formula & symmetry & system & functional & result & experiment \\
\hline
NNbTa & P4/nmm, #129 & - & DFT-PBE & a 3.149 Å; cell parameter along the c axis 8.012 Å; mass density 12.03 g/cm3; average nearest-neighbor distance ⟨d$_{NN}$⟩ 2.229 Å & - \\
C$_3$Si$_5$ & Pm, #6 & ε_[100] = +1%, uniaxial & DFT-r2SCAN & a 5.792 Å; lattice parameter b 3.170 Å; cell parameter along the c axis 5.894 Å; mass density 2.864 g/cm3; average nearest-neighbor distance ⟨d$_{NN}$⟩ 1.845 Å; minimum first-shell coordination distance d$_{min}$ of Si 1.847 Å & - \\
NbSSe & P3m1, #156 & +2.4% isotropic strain within the (0001) plane & PBE+D3(BJ) & a 3.438 Å; cell parameter along the c axis 23.44 Å; mass density 5.645 g/cm3; average nearest-neighbor distance ⟨d$_{NN}$⟩ 2.534 Å; minimum first-shell coordination distance d$_{min}$ of S 2.477 Å; maximum distance from S to its first-shell neighbors 2.497 Å & - \\
ordered W$_{0.125}$Mo$_{0.875}$N & P3m1, #156 & -4.5% isotropic strain within the (0001) plane & DFT-PBE & a 5.486 Å; cell parameter along the c axis 5.848 Å; mass density 10.54 g/cm3; average nearest-neighbor distance ⟨d$_{NN}$⟩ 2.152 Å; minimum first-shell coordination distance d$_{min}$ of N 2.149 Å; maximum distance from N to its first-shell neighbors 2.159 Å & - \\
Co$_3$GaS$_2$Sn & R-3m, #166 & - & DFT-PBEsol & a 5.199 Å; cell parameter along the c axis 12.76 Å; mass density 7.163 g/cm3; average nearest-neighbor distance ⟨d$_{NN}$⟩ 2.256 Å & - \\
ordered W$_{0.5}$Mo$_{0.5}$Ge$_{0.5}$Si$_{1.5}$ & P4mm, #99 & +3.6% isotropic strain within the (001) plane & DFT-PBE & a 3.371 Å; cell parameter along the c axis 15.77 Å; mass density 8.092 g/cm3; average nearest-neighbor distance ⟨d$_{NN}$⟩ 2.596 Å; minimum first-shell coordination distance d$_{min}$ of Si 2.554 Å; maximum distance from Si to its first-shell neighbors 2.764 Å & - \\
Cr$_2$In$_2$O$_7$Tl$_2$ & P-3m1, #164 & - & PBE+U & a 5.951 Å; cell parameter along the c axis 7.896 Å & - \\
Bi$_2$Te$_3$ & R-3m, #166 & - & PBE+D3(BJ) & a 4.386 Å; cell parameter along the c axis 30.27 Å; mass density 7.910 g/cm3; average nearest-neighbor distance ⟨d$_{NN}$⟩ 3.104 Å & a = 4.383, c = 30.487 Å (tellurobismuthite, hexagonal axes), density 7.74 g/cm³ (hexagonal, 298 K) \\
GdHo$_2$NiOs & C2/m, #12 & - & PBE+U & a 13.38 Å; lattice parameter b 4.009 Å; cell parameter along the c axis 9.384 Å; interaxial angle β in the conventional cell 111.3 ° & - \\
CO$_6$Si$_2$ & C2, #5 & external pressure of 4 GPa & DFT (LDA) & a 7.358 Å; lattice parameter b 4.718 Å; cell parameter along the c axis 4.989 Å; mass density 3.149 g/cm3; average nearest-neighbor distance ⟨d$_{NN}$⟩ 1.474 Å; minimum first-shell coordination distance d$_{min}$ of C 1.373 Å & - \\
BaO$_6$PbSn$_2$ & P4/mmm, #123 & external pressure of 5 GPa & DFT-PBEsol & a 4.066 Å; cell parameter along the c axis 8.123 Å; mass density 8.382 g/cm3; average nearest-neighbor distance ⟨d$_{NN}$⟩ 2.195 Å; minimum first-shell coordination distance d$_{min}$ of Pb 2.857 Å; maximum distance from Pb to its first-shell neighbors 2.875 Å & - \\
CGe$_2$Si$_9$ & P3m1, #156 & - & DFT-PBEsol & a 3.750 Å; cell parameter along the c axis 18.68 Å; mass density 2.993 g/cm3; average nearest-neighbor distance ⟨d$_{NN}$⟩ 2.252 Å; minimum first-shell coordination distance d$_{min}$ of Si 1.921 Å; maximum distance from Si to its first-shell neighbors 2.425 Å & - \\